{"formula": "Ru(C6H6)(ads) on RuAl(100) with Al termination", "xc": "rev-vdW-DF2", "shortest bond from adsorbate Ru to surface Al [Å]": 2.56, "shortest bond from adsorbate Ru to surface Ru [Å]": 3.06, "longest Ru-C bond length within the adsorbate [Å]": 2.29, "longest C-C bond length within the adsorbate [Å]": 1.43}